Computed values

At the HSE level, a neutral native O interstitial (Oᵢ) in Rb₂KNbO₄ (No. 121) (32-atom cell) shows a calculated widest gap near the Fermi level of 4.797 eV and a calculated gap between filled and empty levels of 4.797 eV. According to r2SCAN+D3(BJ)-ATM, the (100) facet of Sc₂Se (No. 62) (7.2 Å film) has a surface energy of 1.09 J/m2.